## KSrSb2O6 (P4/mmm)
DFT-r2SCAN results
density: 5.73 g/cm3
cohesive energy per atom: 4.46 eV atom⁻¹
N(E_F): 0.069 per eV per atom

## Tl2TaNbSe4 (P-6m2)
DFT-r2SCAN results
magnetic moment per atom: 0.00 Bohr magnetons per atom